Computed values

We ran PBE0-D3(BJ) on the gas-phase reaction SeCl2 → SeCl + Cl and found that its r(Se-Cl), leaving ligand, reactant geometry is 2.145 Å, its total WMBO to the leaving ligand is 0.96, its relaxed force constant of the dissociating bond is 258 N/m, its QTAIM charge of the leaving ligand in the reactant is -0.32 e and its electronic dissociation energy to unrelaxed fragments is 263 kJ mol⁻¹.